{"compound": "amorphous GaZnO_x (Ga/Zn = 2/1)", "system": "Zn atom (bonded to 4 O at 1.92 to 2.09 Å), pristine structure from quench run 8", "method": "HSE06 on r²SCAN geometries", "remark": "such values missed their lab check; a learned potential made the glass", "QCC C_Q for Zn-67 [MHz]": 22.8}
{"compound": "amorphous indium gallium zinc oxide with an atomic ratio of In:Ga:Zn = 2:1:2", "system": "Zn atom (bonded to 4 O; 3.87 Å from the defect) at an O vacancy holding two H (charge +2; as one H on metal and a hydroxyl; the missing O was bonded to 3 In and 1 Zn; nearest metals Zn at 1.9 Å, In at 2.1 Å, In at 2.2 Å, Ga at 3.7 Å and In at 3.8 Å)", "method": "DFT (r2SCAN)", "remark": "such values missed their lab check; a learned potential made the glass; the sign means little, as η is near 1", "QCC C_Q for Zn-67 [MHz]": -21.0, "quadrupolar asymmetry parameter ηQ": 0.97}
{"compound": "low-density a-InGaZnO4 model with ρ = 4.75 g·cm⁻³", "system": "Zn atom (bonded to 4 O; to 3 O without the defect; 2.58 Å from the defect) at interstitial H (charge +1; as a hydroxyl; nearest metals Ga at 2.4 Å, Zn at 2.6 Å, In at 2.7 Å, Ga at 3.2 Å and Zn at 3.3 Å)", "method": "LAK on r²SCAN geometries", "remark": "such values missed their lab check; a learned potential made the glass; includes a lasting rearrangement of the glass", "QCC C_Q for Zn-67 [MHz]": -38.4}
{"compound": "amorphous In-Zn oxide (In:Zn = 2:1)", "system": "Zn atom (bonded to 4 O; 3.16 Å from the defect) at an O vacancy holding one H (charge +1; as H on metal; the missing O was bonded to 3 In; nearest metals In at 2.1 Å, In at 2.2 Å, In at 2.5 Å, Zn at 3.1 Å and Zn at 3.1 Å)", "method": "DFT (r2SCAN)", "remark": "such values missed their lab check; a learned potential made the glass", "QCC C_Q for Zn-67 [MHz]": -16.2, "quadrupolar asymmetry parameter ηQ": 0.45}
{"compound": "amorphous GaZnO_x (Ga/Zn = 5/1)", "system": "Zn atom (bonded to 4 O; 3.89 Å from the defect) at an O vacancy (charge 0; the missing O was bonded to 3 Ga; nearest metals Ga at 1.5 Å, Ga at 1.5 Å, Ga at 2.4 Å, Ga at 2.9 Å and Ga at 3.3 Å)", "method": "DFT (r2SCAN)", "remark": "such values missed their lab check; a learned potential made the glass", "QCC C_Q for Zn-67 [MHz]": 17.0, "quadrupolar asymmetry parameter ηQ": 0.20}
{"compound": "amorphous Ga-Zn oxide (Ga:Zn = 1:2)", "system": "Zn atom (bonded to 4 O at 1.94 to 2.06 Å), defect-free, quenched sample 3", "method": "HSE06 on r²SCAN geometries", "remark": "such values missed their lab check; a learned potential made the glass", "QCC C_Q for Zn-67 [MHz]": 18.5}
{"compound": "amorphous indium gallium zinc oxide with an atomic ratio of In:Ga:Zn = 1:3:6", "system": "Zn atom (bonded to 4 O; 3.79 Å from the defect) at an O vacancy holding one H (charge -1; as H on metal; the missing O was bonded to 2 Ga and 2 Zn; nearest metals Zn at 1.8 Å, Zn at 2.2 Å, Ga at 2.7 Å, Ga at 3.1 Å and Ga at 3.4 Å)", "method": "HSE06 on r²SCAN geometries", "remark": "such values missed their lab check; a learned potential made the glass; it may ionize in a larger cell; metals trap two of the electrons, and in HSE06 such forms are almost never as stable as charge +1; the sign means little, as η is near 1", "QCC C_Q for Zn-67 [MHz]": 20.8}
{"compound": "amorphous indium gallium zinc oxide with an atomic ratio of In:Ga:Zn = 2:3:1", "system": "Zn atom (bonded to 4 O; 2.56 Å from the defect) at interstitial H (charge -1; as H on metal; nearest metals Ga at 1.9 Å, Ga at 2.0 Å, In at 2.0 Å, Zn at 2.6 Å and In at 3.3 Å)", "method": "LAK on r²SCAN geometries", "remark": "such values missed their lab check; a learned potential made the glass; usually not the lowest form at this charge", "QCC C_Q for Zn-67 [MHz]": 23.6}
{"compound": "amorphous GaZnO_x (Ga/Zn = 1/1)", "system": "Zn atom (bonded to 4 O at 1.95 to 2.03 Å), pristine structure from quench run 5", "method": "DFT (r2SCAN)", "remark": "such values missed their lab check; a learned potential made the glass", "QCC C_Q for Zn-67 [MHz]": 20.5, "quadrupolar asymmetry parameter ηQ": 0.68}
{"compound": "amorphous InZnO_x (In/Zn = 1/3)", "system": "Zn atom (with a share of the trapped electrons; neighbours O at 1.96 and 1.98 Å; nearest metal Zn at 2.53 Å; 1.5 Å from the defect) at an O vacancy (charge 0; the missing O was bonded to 4 Zn; nearest metals Zn at 1.2 Å, Zn at 1.5 Å, Zn at 2.6 Å, Zn at 3.0 Å and Zn at 3.0 Å)", "method": "HSE06 on r²SCAN geometries", "remark": "such values missed their lab check; a learned potential made the glass; it may ionize in a larger cell; includes a lasting rearrangement of the glass", "QCC C_Q for Zn-67 [MHz]": 40.9, "quadrupolar asymmetry parameter ηQ": 0.31}
{"compound": "amorphous In-Ga-Zn oxide (In:Ga:Zn = 3:2:1)", "system": "Zn atom (bonded to 4 O; 3.80 Å from the defect) at an O vacancy (charge 0; the missing O was bonded to 1 In, 1 Ga and 1 Zn; nearest metals Zn at 1.5 Å, Ga at 1.7 Å, In at 2.5 Å, In at 3.1 Å and Ga at 3.4 Å)", "method": "HSE06 on r²SCAN geometries", "remark": "such values missed their lab check; a learned potential made the glass", "QCC C_Q for Zn-67 [MHz]": 19.4}
{"compound": "amorphous In-Ga-Zn oxide (In:Ga:Zn = 2:1:3)", "system": "Zn atom (bonded to 4 O; to 5 O without the defect; 2.37 Å from the defect) at an O vacancy (charge 0; the missing O was bonded to 2 In and 1 Zn; nearest metals In at 1.7 Å, In at 2.2 Å, Zn at 2.4 Å, In at 3.0 Å and In at 3.1 Å)", "method": "HSE06 on r²SCAN geometries", "remark": "such values missed their lab check; a learned potential made the glass; the sign means little, as η is near 1", "QCC C_Q for Zn-67 [MHz]": 37.6}
{"compound": "amorphous InZnO_x (In/Zn = 1/2)", "system": "Zn atom (neighbours O at 2.00, 2.02 and 2.06 Å; H at 1.61 Å; nearest metal Zn at 3.07 Å; 1.61 Å from the defect) at an O vacancy with one H 2.4 Å away (charge -1; as H on metal; the missing O was bonded to 2 In and 2 Zn; the metals nearest to the vacant site are In at 1.8 Å, Zn at 2.2 Å, In at 2.4 Å, Zn at 2.4 Å and Zn at 3.5 Å)", "method": "HSE06 on r²SCAN geometries", "remark": "such values missed their lab check; a learned potential made the glass; it may ionize in a larger cell; metals trap two of the electrons, and in HSE06 such forms are almost never as stable as charge +1; the sign means little, as η is near 1", "QCC C_Q for Zn-67 [MHz]": 18.2, "quadrupolar asymmetry parameter ηQ": 0.94}
{"compound": "amorphous indium gallium zinc oxide with an atomic ratio of In:Ga:Zn = 4:1:1", "system": "Zn atom (bonded to 4 O; 3.93 Å from the defect) at interstitial H (charge +1; as a hydroxyl; nearest metals In at 2.5 Å, In at 2.5 Å, In at 2.8 Å, In at 3.0 Å and In at 3.3 Å)", "method": "LAK on r²SCAN geometries", "remark": "such values missed their lab check; a learned potential made the glass", "QCC C_Q for Zn-67 [MHz]": 24.8}
{"compound": "amorphous In-Zn oxide (In:Zn = 1:5)", "system": "Zn atom (bonded to 4 O at 1.92 to 2.02 Å) (the higher in coupling of 2 such), defect-free, quenched sample 5", "method": "HSE06 on r²SCAN geometries", "remark": "such values missed their lab check; a learned potential made the glass", "QCC C_Q for Zn-67 [MHz]": -15.1}
{"compound": "amorphous indium gallium zinc oxide with an atomic ratio of In:Ga:Zn = 1:2:1", "system": "Zn atom (bonded to 4 O at 1.91 to 2.03 Å), pristine structure from quench run 6", "method": "DFT (r2SCAN)", "remark": "such values missed their lab check; a learned potential made the glass", "QCC C_Q for Zn-67 [MHz]": 13.9, "quadrupolar asymmetry parameter ηQ": 0.89}
{"compound": "amorphous In-Ga-Zn oxide (In:Ga:Zn = 3:1:2)", "system": "Zn atom (bonded to 4 O and 1 H; to 4 O without the defect; 1.79 Å from the defect) at interstitial H (charge -1; as H on metal; nearest metals Zn at 1.6 Å, Zn at 1.8 Å, Zn at 3.0 Å, Zn at 3.6 Å and Ga at 3.7 Å)", "method": "DFT (r2SCAN)", "remark": "such values missed their lab check; a learned potential made the glass; usually not the lowest form at this charge; includes a lasting rearrangement of the glass", "QCC C_Q for Zn-67 [MHz]": -23.4, "quadrupolar asymmetry parameter ηQ": 0.65}
{"compound": "amorphous In-Ga-Zn oxide (In:Ga:Zn = 1:1:4)", "system": "Zn atom (bonded to 4 O; 2.75 Å from the defect) at interstitial H (charge -1; as a hydroxyl; nearest metals Zn at 2.5 Å, Zn at 2.5 Å, Zn at 2.5 Å, Zn at 2.8 Å and Ga at 3.2 Å)", "method": "DFT (r2SCAN)", "remark": "such values missed their lab check; a learned potential made the glass; it may ionize in a larger cell; metals trap two of the electrons, and in HSE06 such forms are almost never as stable as charge +1", "QCC C_Q for Zn-67 [MHz]": -18.1, "quadrupolar asymmetry parameter ηQ": 0.64}
{"compound": "amorphous In-Ga-Zn oxide (In:Ga:Zn = 1:1:2)", "system": "Zn atom (bonded to 5 O; 2.93 Å from the defect) at an O vacancy (charge 0; the missing O was bonded to 1 In, 1 Ga and 2 Zn; nearest metals Ga at 1.6 Å, In at 1.6 Å, Zn at 2.7 Å, Zn at 2.9 Å and Ga at 3.1 Å)", "method": "LAK on r²SCAN geometries", "remark": "such values missed their lab check; a learned potential made the glass", "QCC C_Q for Zn-67 [MHz]": 16.5}
{"compound": "amorphous In-Ga-Zn oxide (In:Ga:Zn = 5:1:6)", "system": "Zn atom (bonded to 6 O at 2.01 to 2.44 Å), defect-free, quenched sample 7", "method": "DFT (r2SCAN)", "remark": "such values missed their lab check; a learned potential made the glass", "QCC C_Q for Zn-67 [MHz]": -21.4, "quadrupolar asymmetry parameter ηQ": 0.71}
{"compound": "amorphous indium gallium zinc oxide with an atomic ratio of In:Ga:Zn = 1:3:2", "system": "Zn atom (bonded to 4 O; 3.01 Å from the defect) at interstitial H (charge +1; as a hydroxyl; nearest metals Ga at 2.4 Å, Zn at 2.6 Å, Ga at 2.7 Å, Ga at 2.9 Å and Zn at 3.0 Å)", "method": "LAK on r²SCAN geometries", "remark": "such values missed their lab check; a learned potential made the glass", "QCC C_Q for Zn-67 [MHz]": 17.0}
{"compound": "amorphous indium gallium zinc oxide with an atomic ratio of In:Ga:Zn = 3:1:1", "system": "Zn atom (bonded to 4 O at 1.91 to 2.09 Å), pristine structure from quench run 8", "method": "HSE06 on r²SCAN geometries", "remark": "such values missed their lab check; a learned potential made the glass", "QCC C_Q for Zn-67 [MHz]": 29.6}
{"compound": "amorphous indium gallium zinc oxide with an atomic ratio of In:Ga:Zn = 5:1:3", "system": "Zn atom (bonded to 5 O; 2.83 Å from the defect) at interstitial H (charge -1; as a hydroxyl; nearest metals In at 2.5 Å, In at 2.5 Å, Zn at 2.5 Å, In at 2.6 Å and In at 2.7 Å)", "method": "DFT (r2SCAN)", "remark": "such values missed their lab check; a learned potential made the glass; it may ionize in a larger cell; metals trap two of the electrons, and in HSE06 such forms are almost never as stable as charge +1; includes a lasting rearrangement of the glass", "QCC C_Q for Zn-67 [MHz]": 6.7, "quadrupolar asymmetry parameter ηQ": 0.76}
{"compound": "amorphous InZnO_x (In/Zn = 5/1)", "system": "Zn atom (bonded to 4 O; 3.94 Å from the defect) at an O vacancy holding two H (charge +2; as one H on metal and a hydroxyl; the missing O was bonded to 2 In and 1 Zn; nearest metals Zn at 1.9 Å, In at 2.3 Å, In at 2.5 Å, Zn at 2.7 Å and In at 3.4 Å)", "method": "HSE06 on r²SCAN geometries", "remark": "such values missed their lab check; a learned potential made the glass; the sign means little, as η is near 1", "QCC C_Q for Zn-67 [MHz]": 23.2}
{"compound": "amorphous GaZnO_x (Ga/Zn = 1/5)", "system": "Zn atom (bonded to 4 O; 3.59 Å from the defect) at an O vacancy holding one H (charge +1; as H on metal; the missing O was bonded to 1 Ga and 2 Zn; nearest metals Ga at 1.7 Å, Zn at 1.9 Å, Zn at 2.1 Å, Ga at 3.2 Å and Zn at 3.2 Å)", "method": "HSE06 on r²SCAN geometries", "remark": "such values missed their lab check; a learned potential made the glass", "QCC C_Q for Zn-67 [MHz]": 32.6}
{"compound": "amorphous InZnO_x (In/Zn = 1/1)", "system": "Zn atom (bonded to 4 O; 3.71 Å from the defect) at an O vacancy holding two H (charge +2; as one H on metal and a hydroxyl; the missing O was bonded to 3 In; nearest metals In at 1.9 Å, In at 2.3 Å, In at 2.7 Å, Zn at 3.3 Å and Zn at 3.4 Å)", "method": "HSE06 on r²SCAN geometries", "remark": "such values missed their lab check; a learned potential made the glass; includes a lasting rearrangement of the glass", "QCC C_Q for Zn-67 [MHz]": 40.7}